DFT results

## TiAs [P-6m2], -2% biaxial strain in the (0001) plane
DFT (PBEsol) results
lowest optical phonon frequency at Γ (imaginary shown as negative): 258.7 cm^-1

## YV2Ga2 [I4/mmm]
DFT (r2SCAN) results
remark: without LO-TO splitting
ω_max(Γ): 276 cm^-1

## yttrium oxyorthogermanate [No. 36], under biaxial strain of -1% in the (001) plane
DFT (r2SCAN) results
lowest optical phonon frequency at Γ (imaginary shown as negative): 84.56 cm^-1
⟨ε_∞⟩: 3.760
long-wavelength index of refraction (isotropic average): 1.939
measured: unstrained Y2GeO5 (phase not stated): refractive index 1.848

## Al2Ga3P3Sb2 [No. 160]
DFT (r2SCAN) results
cell volume per atom: 23.7 Å^3/atom

## CaMgAsCl [R-3m], at 6 GPa
rVV10 results
lowest optical phonon frequency at Γ (imaginary shown as negative): 89.49 cm^-1

## InGaP2 [R3m]
PET-OMAD-S (machine-learned potential) results
cell volume per atom: 22.7 Å^3/atom

## C4V3Zr [No. 221]
DFT (r2SCAN) results
remark: without LO-TO splitting
ω_max(Γ): 795 cm^-1

## Cu3Pt2 [No. 166]
hybrid DFT (HSE06) results
remark: without LO-TO splitting
ω_max(Γ): 231 cm^-1